Calculated properties

ordered Sc$_{0.2}$In$_{0.2}$Ga$_{0.2}$Al$_{0.4}$N [Cm]; AM05 (remark: doubtful: it includes the strain energy of another functional's geometry); E$_{mix}$ (ref. In$_{2}$GaAl$_{2}$N$_{5}$ and Sc$_{2}$GaAl$_{2}$N$_{5}$, both Imm2) -3.535 meV per atom